Simulation summary

Ag-doped (11-21)[1-100] symmetric tilt GB in hcp Ru, solute in place of a boundary-plane Ru atom, 1 per 0.84 nm² / DFT (r2SCAN) (remark: this method missed its lab check) / energy of the segregated solute minus that of the solute on a substitutional site in bulk Ru -0.43 eV